At the DFT (r2SCAN) level, Ni3Pt2 [P-1] shows a stiffness matrix element C24 of -20.3 GPa, a stiffness matrix element C25 of -13.2 GPa, a stiffness matrix element C26 of -19.2 GPa, a stiffness matrix element C34 of 6.4 GPa, a stiffness matrix element C35 of 31.2 GPa and a stiffness matrix element C36 of -9.2 GPa. According to r2SCAN shifted to the HSE06 gap, ErCuS2 [Pnma] (remark: 4f levels left out) has a computed absorption onset relative to the band gap of 0.32 eV, a lowest photon energy with direct absorption coefficient α_dir ≥ 10 μm⁻¹ of 3.36 eV, a linear absorption coefficient (direct transitions, 589 nm) of 0.00 per μm and an ideal solar cell efficiency η (thickness L = 0.5 μm, direct absorption) of 4.5 %. At the r2SCAN+U+rVV10 level, MoOF [C2/m] shows a bulk elastic modulus of 67 GPa. At the r2SCAN+U level, MnCrTeO6 [C2/c] shows an effective density of states for holes at T = 300 K of 3.2e+20 cm^-3, a VB1–VB2 splitting in the spin channel of the VBM of 0.01 eV and an absolute energy difference between the majority- and minority-spin VBMs of 0.97 eV. According to DFT (r2SCAN), Y4N2SeS2 [C2/m] has an average Bader charge of Y of 2.00 e, an average Bader charge of N of -1.85 e, an average Bader charge of Se of -1.39 e and an average Bader charge of S of -1.45 e. At the DFT (r2SCAN) level, TaNi5 [Cmmm] shows a Ni–Ni nearest-neighbor distance of 2.46 angstrom and a nearest-neighbour bond length d(Ta–Ni) of 2.52 angstrom. According to r2SCAN+rVV10, AgCuCdSiTe4 [I-4] has a number of electrons in occupied 4d states per Ag atom of 9.9, an occupied Ag 4d band center relative to the valence band maximum of -4.14 eV, a number of electrons in occupied 3d states per Cu atom of 9.8, an occupied Cu 3d band center relative to the valence band maximum of -2.19 eV, a number of electrons in occupied 4d states per Cd atom of 10 and an occupied Cd 4d band center relative to the valence band maximum of -9.01 eV. According to DFT (r2SCAN), BaCo2Ga3Al6 [P6/mmm] has a volume per atom of 17.7 Å^3/atom. At the hybrid DFT (HSE06) level, AgPdSbTe3 [Pnma] shows a computed fundamental gap including spin–orbit effects of 0.00 eV. At the r2SCAN+rVV10 level, C12H17N3O2 [P-1] shows an E(VB) − E(VB−1) of 0.00 eV. At the DFT (r2SCAN) level, Mg2TiFeRh4 [P4/mmm] shows an average Bader charge of Mg of 1.59 e, an average Bader charge of Ti of 1.51 e, an average Bader charge of Fe of 0.59 e and an average Bader charge of Rh of -1.32 e. According to DFT (r2SCAN), Sr5Sn2 [C2/c] (remark: metallic, and in good metals electrons carry most of the heat) has a Pugh's ratio B/G of 1.82, a longitudinal elastic wave velocity (vl) of 3.10 km/s, a transverse wave speed cT of 1.75 km/s, an average sound velocity of 1.94 km/s, a θD of 166 K and a lower limit of lattice thermal conductivity of 0.30 W/m-K.